Computed values

Sc2InAl2N5 (space group No. 166), R-3m configuration, 25% heteroatomic pairs by DFT-PBEsol -> relative energy vs. the R-3m ordering with 0% heteroatomic pairs -18.43 meV atom⁻¹